Simulation summary

r2SCAN+rVV10 predicts that polar orthorhombic (Pca21) Hf0.25Zr0.75O2 with Si on 6.25% of the cation sites (stress-free, one quasi-random Zr23Hf7Si2O64 cell, single domain, axis 1 the long one and 3 along the polarization as counted from fluorite) (remark: a more distorted form of the stress-free polar phase is lower) has a clamped-ion piezoelectric constant e33 of 0.54 C/m², an internal-strain part of the piezoelectric constant e33 of -2.62 C/m² and a clamped-ion elastic constant C33 of 448 GPa.